Computed values

KGe3As3 [Pnma] by r2SCAN -> static dielectric constant for point-charge screening 11.3
ScSbS3 [P2_1/m] by HSE06 -> calculated band gap 1.80 eV
Ta24W7Bi [Fm-3m] by r2SCAN -> shear modulus μ 66 GPa, elastic modulus (E) 180 GPa
Ta4Fe4Si7 [I4/mmm], (100) surface by r2SCAN -> O adsorption energy (r2SCAN) -1.953 eV